Computed values

Within SCAN, 2D layered perovskite cesium antimony iodide is found to have a formation energy of -0.99 eV per atom.
Within rev-vdW-DF2, zinc blende mercury selenide is found to have a formation energy of -0.14 eV per atom. In the lab, HgSe (F-43m) shows a formation enthalpy of -57.011 kJ/mol (α, 298 K).